First-principles data

Calculations on Ti3TaIn2C2 (P3m1) with r²SCAN yield a formation energy of -0.8 eV/atom.

With vdW-DF-cx, we obtain for MoWRh2Co4 (Amm2) (remark: doubtful: it includes the strain energy of another functional's geometry) a formation energy of -0.1 eV/atom.